BiIn3Br6 in P21/c by r2SCAN+rVV10 → theoretical smallest direct band-gap energy E_g,dir 1.85 eV, theoretical band gap including spin-orbit coupling 1.17 eV
CaAg3Al2 in Cmmm by DFT (r2SCAN) → nearest-neighbour Al–Al distance 2.69 Å, closest Ag–Al contact distance 2.70 Å, closest Ca–Ag contact distance 3.10 Å
LiCu3Br4 in I-42m by DFT (r2SCAN) → m_e* 0.28 m_e
Tl3PbCl5 in P41 by r2SCAN+rVV10 → valence-band separation E_v1 − E_v2 0.00 eV
Sc5Ru4Sn in P4/mmm by DFT (r2SCAN) → n(Sn 5p) per atom summed over filled states 3.0, mean energy of the filled tin 5p states measured from the Fermi level -3.07 eV
YVSe4 in P-1 by r2SCAN+rVV10 → electron effective mass m_e* along the b direction 1.0 m_e, m_n* at 3° to the bc-plane normal 2.7 m_e
AcAu2In2 in I4/mmm by DFT (r2SCAN) → DOS at the Fermi level 0.45 per eV per atom
KLi2PSe4 in I-42m by r2SCAN+rVV10 → n(K 3p) per atom summed over filled states 6.0, DOS-weighted average of E − E_VBM over occupied K 3p states -12.90 eV, n(P 3p) per atom summed over filled states 2.9, n(Se 4p) per atom summed over filled states 4.8, DOS-weighted average of E − E_VBM over occupied Se 4p states -1.89 eV
CuCr2(P2O7)2 in P21/c by r2SCAN+U → closest P–O contact distance 1.48 Å, closest Cr–O contact distance 1.92 Å, closest Cu–O contact distance 1.92 Å
K4BaF6 in R-3c by DFT (r2SCAN) → electric field gradient V_zz at Ba -4.67 ×10²¹ V/m², η_Q(Ba) 0.00, modulus of the barium nuclear quadrupole coupling e²Qq/h 26.7 MHz, highest NQR transition frequency for Ba 13.3 MHz, electric field gradient V_zz at F -1.69 ×10²¹ V/m², η_Q(F) 0.32
ZnCrP2O7 in P-1 by r2SCAN+U shifted to the HSE06 gap → refractive index extrapolated to infinite wavelength 1.69, high-frequency dielectric constant 2.87, refractive index at 589 nm 1.71, optical anisotropy Δn in the long-wavelength limit 0.038, Δn(589 nm) 0.038, Abbe value 56
Ni2CuAl in P4/mmm by DFT (r2SCAN) → electric field gradient V_zz at Ni -4.16 ×10²¹ V/m², η_Q(Ni) 0.23, modulus of the nickel nuclear quadrupole coupling e²Qq/h 16.3 MHz, highest NQR transition frequency for Ni 8.22 MHz, electric field gradient V_zz at Cu -2.97 ×10²¹ V/m², η_Q(Cu) 0.00